Calculated properties

When free holes in ZnSeO3 (Pnma, No. 62) is calculated with HSE06 with spin–orbit coupling, the maximum S²σ/τ at 300 K is 11 ×10¹⁰ W/(m K² s), the maximum S²σ/τ at 600 K is 27 ×10¹⁰ W/(m K² s) and the maximum S²σ/τ at 900 K is 37 ×10¹⁰ W/(m K² s).

When free holes in Ca3AlAs3 (Pnma, No. 62) is calculated with r2SCAN with spin–orbit coupling (remark: The undoped crystal's own electrons and holes change the coefficient by 10 μV/K or more up to 10¹⁸ per cm³ at 900 K, and the second set's often at heavier doping and lower temperature too. Those values hang on the gap, and on giving electrons and holes the same relaxation time. r2SCAN usually makes a gap too narrow. HSE06 gives these bands a gap of 1.26 eV), the maximum S²σ/τ at 300 K is 3.8 ×10¹⁰ W/(m K² s), the maximum S²σ/τ at 600 K is 9.4 ×10¹⁰ W/(m K² s) and the maximum S²σ/τ at 900 K is 16 ×10¹⁰ W/(m K² s).

We ran r2SCAN with spin–orbit coupling on conduction electrons in ordered Ba0.5Sr0.5O2 (C2/m, No. 12) and found that its maximum S²σ/τ at 300 K is 31 ×10¹⁰ W/(m K² s), its maximum S²σ/τ at 600 K is 72 ×10¹⁰ W/(m K² s) and its maximum S²σ/τ at 900 K is 110 ×10¹⁰ W/(m K² s).

We ran HSE06 with spin–orbit coupling on conduction electrons in ordered ZnSiAs0.5P1.5 (C2, No. 5) and found that its maximum PF/τ at 900 K with a Seebeck coefficient of at least 100 μV/K in magnitude is 50 ×10¹⁰ W/(m K² s).

We ran r2SCAN with spin–orbit coupling on conduction electrons in Tl2Au2P2Se6 (C2/m, No. 12) (remark: The undoped crystal's own electrons and holes change the coefficient by 10 μV/K or more up to 10¹⁸ per cm³ at 900 K, and the second set's often at heavier doping and lower temperature too. Those values hang on the gap, and on giving electrons and holes the same relaxation time. r2SCAN usually makes a gap too narrow. HSE06 gives these bands a gap of 1.55 eV) and found that its maximum PF/τ at 300 K with a Seebeck coefficient of at least 100 μV/K in magnitude is 7.9 ×10¹⁰ W/(m K² s).

We ran r2SCAN with spin–orbit coupling on conduction electrons in Ag2BeSiSe4 (I-4, No. 82) and found that its maximum PF/τ at 300 K with a Seebeck coefficient of at least 100 μV/K in magnitude is 1.7 ×10¹⁰ W/(m K² s), its maximum PF/τ at 600 K with a Seebeck coefficient of at least 100 μV/K in magnitude is 4.5 ×10¹⁰ W/(m K² s) and its maximum PF/τ at 900 K with a Seebeck coefficient of at least 100 μV/K in magnitude is 12 ×10¹⁰ W/(m K² s).

We ran r2SCAN with spin–orbit coupling on electrons in CuInGeSe4 (I-4) and found that its maximum PF/τ at 300 K with a Seebeck coefficient of at least 100 μV/K in magnitude is 1.6 ×10¹⁰ W/(m K² s) and its maximum PF/τ at 600 K with a Seebeck coefficient of at least 100 μV/K in magnitude is 7.3 ×10¹⁰ W/(m K² s).

When conduction electrons in weberite-type Ag2Te2O7 is calculated with HSE06 with spin–orbit coupling, the maximum S²σ/τ at 300 K is 3.1 ×10¹⁰ W/(m K² s), the maximum S²σ/τ at 600 K is 8.7 ×10¹⁰ W/(m K² s) and the maximum S²σ/τ at 900 K is 15 ×10¹⁰ W/(m K² s).

We ran HSE06 with spin–orbit coupling on free holes in Pt3Sb (I4/mmm, No. 139) and found that its maximum S²σ/τ at 600 K is 0.066 ×10¹⁰ W/(m K² s) and its maximum S²σ/τ at 900 K is 0.54 ×10¹⁰ W/(m K² s).

We ran r2SCAN with spin–orbit coupling on electrons in CoAuS2 (P63/mmc) (remark: The undoped crystal's own electrons and holes change the coefficient by 10 μV/K or more up to 10¹⁹ per cm³ at 600 K and up to 10²⁰ at 900 K, and the second set's often at heavier doping and lower temperature too. Those values hang on the gap, and on giving electrons and holes the same relaxation time. r2SCAN usually makes a gap too narrow. HSE06 gives these bands a gap of 1.17 eV) and found that its maximum S²σ/τ at 300 K is 30 ×10¹⁰ W/(m K² s), its maximum S²σ/τ at 600 K is 84 ×10¹⁰ W/(m K² s) and its maximum S²σ/τ at 900 K is 120 ×10¹⁰ W/(m K² s).

We ran r2SCAN with spin–orbit coupling on holes in Cs3B6H12S4Br (P63mc) (remark: The holes are so heavy that they may hop rather than move in bands, which the calculation assumes) and found that its maximum S²σ/τ at 300 K is 2.7 ×10¹⁰ W/(m K² s), its maximum S²σ/τ at 600 K is 2.5 ×10¹⁰ W/(m K² s) and its maximum S²σ/τ at 900 K is 2.8 ×10¹⁰ W/(m K² s).

We ran r2SCAN with spin–orbit coupling on free holes in BaAs2P (C2/m, No. 12) (remark: The undoped crystal's own electrons and holes change the coefficient by 10 μV/K or more up to 10¹⁸ per cm³ at 600 K and up to 10¹⁹ at 900 K, and the second set's often at heavier doping and lower temperature too. Those values, of which some even have their sign reversed, hang on the gap, and on giving electrons and holes the same relaxation time. r2SCAN usually makes a gap too narrow. HSE06 gives these bands a gap of 0.91 eV) and found that its maximum PF/τ at 300 K with a Seebeck coefficient of at least 100 μV/K in magnitude is 5.8 ×10¹⁰ W/(m K² s).